DFT results

Task: estimate the r²SCAN result for Fr2KAm2Si4O14 (Cmmm).
Answer: per-atom electron population of the occupied K(3p) states 6.0, mean energy of the filled potassium 3p states measured from the Fermi level -12.35 eV, per-atom electron population of the occupied Am(6d) states 1.4, mean energy of the filled americium 6d states measured from the Fermi level -4.08 eV, per-atom electron population of the occupied Am(5f) states 5.8 and mean energy of the filled americium 5f states measured from the Fermi level -1.88 eV

Task: estimate the r²SCAN+rVV10 result for Cs2AgSbCl6 double perovskite (Fm-3m).
Answer: per-atom electron population of the occupied Sb(5p) states 2.0, per-atom electron population of the occupied Cl(3p) states 5.6 and centre of gravity of the occupied Cl 3p states with respect to the top of the valence band -3.37 eV

Q: What does r²SCAN give for Y8Pd24Al (Pm-3m, cubic)?
A: The per-atom electron population of the occupied Y(4d) states is 1.9, the mean energy of the filled yttrium 4d states measured from the Fermi level is -2.79 eV, the per-atom electron population of the occupied Pd(4d) states is 9.3, the mean energy of the filled palladium 4d states measured from the Fermi level is -2.75 eV, the per-atom electron population of the occupied Al(3p) states is 2.1 and the mean energy of the filled aluminum 3p states measured from the Fermi level is -3.33 eV.

Task: estimate the r²SCAN result for Ca3NiAu (C2/m, monoclinic).
Answer: per-atom electron population of the occupied Ni(3d) states 9.1, mean energy of the filled nickel 3d states measured from the Fermi level -1.62 eV, per-atom electron population of the occupied Au(5d) states 9.9 and mean energy of the filled gold 5d states measured from the Fermi level -4.77 eV

Q: What does r²SCAN+U give for RbCdUBr6 (P-31c, trigonal)?
A: The per-atom electron population of the occupied Rb(4p) states is 6.0, the centre of gravity of the occupied Rb 4p states with respect to the top of the valence band is -11.26 eV, the per-atom electron population of the occupied Cd(4d) states is 10, the centre of gravity of the occupied Cd 4d states with respect to the top of the valence band is -9.06 eV, the per-atom electron population of the occupied U(6d) states is 1.7 and the per-atom electron population of the occupied U(5f) states is 3.2.

Task: estimate the r²SCAN+rVV10 result for K4CuAuSb2 (C2/m, monoclinic).
Answer: per-atom electron population of the occupied K(3p) states 6.0, centre of gravity of the occupied K 3p states with respect to the top of the valence band -14.73 eV, per-atom electron population of the occupied Cu(3d) states 9.8, centre of gravity of the occupied Cu 3d states with respect to the top of the valence band -1.83 eV, per-atom electron population of the occupied Au(5d) states 9.8 and centre of gravity of the occupied Au 5d states with respect to the top of the valence band -3.76 eV

Q: What does r²SCAN give for V4W2C3As3 (C2/c, monoclinic)?
A: The per-atom electron population of the occupied As(4s) states is 1.6, the mean energy of the filled arsenic 4s states measured from the Fermi level is -12.23 eV, the per-atom electron population of the occupied As(4p) states is 3.6 and the mean energy of the filled arsenic 4p states measured from the Fermi level is -4.51 eV.

Q: What does r²SCAN+rVV10 give for C13H4O2S5 (P-1, triclinic)?
A: The per-atom electron population of the occupied S(3p) states is 3.8 and the centre of gravity of the occupied S 3p states with respect to the top of the valence band is -3.61 eV.

Q: What does r²SCAN give for Rb2NaAsO4 (P2_1/m, monoclinic)?
A: The per-atom electron population of the occupied O(2p) states is 5.1 and the centre of gravity of the occupied O 2p states with respect to the top of the valence band is -1.47 eV.

Q: What does r²SCAN give for K2Hg3IrO6 (C2/m, monoclinic)?
A: The per-atom electron population of the occupied K(3p) states is 5.9, the mean energy of the filled potassium 3p states measured from the Fermi level is -13.04 eV, the per-atom electron population of the occupied Hg(5d) states is 9.9, the mean energy of the filled mercury 5d states measured from the Fermi level is -6.54 eV, the per-atom electron population of the occupied Ir(5d) states is 6.4 and the mean energy of the filled iridium 5d states measured from the Fermi level is -3.88 eV.

Q: What does r²SCAN give for HfVSi (P4/nmm)?
A: The per-atom electron population of the occupied Hf(5d) states is 3.2, the mean energy of the filled hafnium 5d states measured from the Fermi level is -2.16 eV, the per-atom electron population of the occupied V(3d) states is 4.0, the mean energy of the filled vanadium 3d states measured from the Fermi level is -1.64 eV, the per-atom electron population of the occupied Si(3p) states is 3.1 and the mean energy of the filled silicon 3p states measured from the Fermi level is -3.19 eV.

Q: What does r²SCAN give for Y2Pd4GaSn3 (P-4m2)?
A: The per-atom electron population of the occupied Y(4d) states is 1.9, the mean energy of the filled yttrium 4d states measured from the Fermi level is -2.11 eV, the per-atom electron population of the occupied Pd(4d) states is 9.3, the mean energy of the filled palladium 4d states measured from the Fermi level is -3.51 eV, the per-atom electron population of the occupied Ga(4s) states is 1.2 and the mean energy of the filled gallium 4s states measured from the Fermi level is -6.67 eV.